First-principles data

crystal  space group  method  remark  formation energy [eV per atom]
H$_{4}$FeMnO$_{4}$  P2/m, monoclinic  rVV10  not the ground state  -1.1
FeCo$_{2}$NiB$_{4}$  Pm, monoclinic  GGA-PBE  -  -0.4
Ca4CBr4  I4/mmm  r²SCAN  -  -1.6
NiCo$_{2}$Sn$_{2}$  P3m1, trigonal  GGA-PBE  -  0.1